Task: estimate the r2SCAN ΔSCF on r2SCAN+rVV10 geometries result for a Mo atom (bonded to 2 O and 2 Cl, and to 2 O of the surface) of intact adsorbed MoO2Cl2 on amorphous HfO2 with 6.7 OH per nm² (coverage 0.84 per nm²) (remark: its lab check passed, but had no case like this; one small patch, and a learned potential made the glass; its calibration, in a metal, may not carry over; less sure, as electrons probably drifted into a level that the hole pulls down; functionals disagree widely; less sure for a transition metal in a compound).
Answer: Mo 3d5/2 core ionization energy (relative to the vacuum level of the surface with no adsorbate, calibrated using one experimental peak) 237.37 eV

Q: What does LAK on r2SCAN geometries give for an O atom (bonded to 1 Ga and 2 Zn; 3.24 Å from the defect) at interstitial H (charge -1; as H on metal; nearest metals Zn at 1.6 Å, Zn at 1.8 Å, Zn at 2.8 Å, Zn at 3.2 Å and Ga at 3.3 Å) in amorphous oxide of Ga and Zn in the atomic ratio 1:2 (remark: such values missed their lab check; a learned potential made the glass; usually not the lowest form at this charge; includes a lasting rearrangement of the glass)?
A: The C_Q(¹⁷O) is 3.93 MHz.

Task: estimate the r2SCAN-D4//ωB97X-D3(BJ) result for the gas-phase dissociative electron attachment e⁻ + Hf(OtBu)2 → Hf(OtBu) + OtBu⁻ (remark: not checked against measurements).
Answer: thermochemical threshold at 0 K 3.29 eV

Q: What does PBEsol Born charges give for the cell's unreacted Si-H bonds (9, held in place) around the step SiH3CH3(g) → SiH2CH3* + H* (at two bonded surface atoms (bare Si and bare Si)) on otherwise H-covered Si(110) (1.3 nm² cell) (remark: not checked against measurements; the product may have lower forms; rough, from few k-points)?
A: The integrated molar absorption coefficient summed over their IR stretching bands (after the step, field normal to the surface) is 56 km/mol.

Q: What does ωB97X-D3(BJ) give for gaseous AlMe(nPr) (name: methyl(propyl)aluminium)?
A: The zero-point energy correction is 3.502 eV.

Q: What does RPBE-D3//r2SCAN+rVV10 give for tBuCOOH adsorbed on bare monoclinic WO3(001) (molecular adsorption, coverage 0.92 nm⁻²)?
A: The adsorption energy (negative if bound) is -0.96 eV.

Task: estimate the r2SCAN+rVV10//rev-vdW-DF2 result for the H-transfer step from adsorbed CH2CCH to the Mo(321) surface, CH2CCH* → CHCCH* + H* (remark: not checked against measurements).
Answer: ΔE_r (each adsorbed species calculated separately) -0.52 eV

Task: estimate the LDA result for Y–Ga co-doped polar o-phase Hf0.5Zr0.5O2 (Pca2_1) with Y on 6.25% and Ga on 6.25% of cation sites, compensated by vacancies on 3.12% of O sites (stress-free, Hf14Zr14Y2Ga2O62 SQS supercell, one configuration) (remark: not checked against measurements).
Answer: computed band gap (counting any defect levels) 3.55 eV

Q: What does ωB97X-D3(BJ) give for gaseous WCl3Br⁺ (doublet, cation of: bromotrichlorotungsten)?
A: The zero-point energy correction is 0.141 eV, the ω_min (harmonic) is 79 cm-1 and the highest harmonic frequency ω_max is 489 cm-1.

Q: What does rev-vdW-DF2 give for the reaction Mo(NH)(CO)4* → Mo(CO)4* + NH* on Mo/N-terminated β-Mo2N(001) (remark: this method puts whole depositions too far uphill; a bond is so stretched that an adsorbate may be little more than its pieces; a ligand is bound by another atom than usual)?
A: The ΔE_r (each adsorbed species calculated separately) is -0.16 eV.

Q: What does DD-PBE0 on HSE06 geometries give for Cu_Ga in wurtzite gallium nitride (space group P63mc, No. 186) (charge -1, spin 1/2, about Cs symmetry, nucleus: Cu with 4 N at 1.96 to 2.05 Å, part of the defect and with the most spin)?
A: The net spin within the atom's Voronoi cell is 0.675 electrons.

Q: What does RPBE//rev-vdW-DF2 give for the reaction (CH3)3CNH2(g) → 5/4 C(s) + 1/2 N2(g) + 11/4 CH4(g) (remark: not checked against measurements)?
A: The electronic energy change of the reaction, ΔE is -0.92 eV, the Δ_rG at 200 °C, p_i = 1 bar for every gas is -2.58 eV, the Δ_rG at 300 °C, p_i = 1 bar for every gas is -2.88 eV and the Δ_rG at 400 °C, p_i = 1 bar for every gas is -3.17 eV.

Q: What does PBEsol on rescaled r2SCAN geometries give for a free-standing (100) slab, 1.21 nm thick, of TaAs (tantalum arsenide) (space group I41md, No. 109) (7-atomic-layer film with current flowing along [010] at 300 K) (remark: not checked against measurements; functionals differ widely on its moments)?
A: The ballistic electrical conductance per unit transverse length is 3.45 G₀/nm, the ballistic conductance per unit cross-sectional area is 0.223 ×10¹⁵ S/m², the ballistic conductance per area normalized to the bulk value is 5.51 and the conductivity relative to bulk at the same constant relaxation time is 2.53.

Q: What does r2SCAN on r2SCAN+rVV10 geometries give for an N atom (bonded to 3 H, and to Al of the surface) of intact adsorbed NH3 on pristine NiAl (110) facet (at a coverage of 1.08/nm²)?
A: The ground-state q_Bader(N) is -1.39 e, the final-state partial charge on N from Bader analysis, including the charge of the core hole is -1.47 e and the adsorbate Bader electron gain in the core-hole state (overstates charge transfer) is 0.42.

Q: What does rev-vdW-DF2 give for adsorbed ScBr3 on Al/Sc-terminated Al3Sc(111)?
A: The change in zero-point energy upon adsorption is 0.02 eV, the Bader net charge Q_ads is -0.54 e, the adsorption-induced work function change at a coverage of one adsorbate per 1.16 nm² is 0.32 eV and the highest-frequency harmonic mode of the adsorbate is 237 cm-1.

Task: estimate the binary-encounter-Bethe (BEB) theory on Hartree-Fock orbitals with an ωB97M-V threshold result for gaseous GeH3(NEt2) (name: (diethylamino)germane) (remark: not checked against measurements).
Answer: total electron impact ionisation cross-section at 70 eV 17.3 Å², total electron impact ionisation cross-section at 100 eV 16.8 Å², total electron impact ionisation cross-section at 200 eV 13.1 Å², total electron impact ionisation cross-section at 500 eV 7.60 Å² and total electron impact ionisation cross-section at 1000 eV 4.58 Å²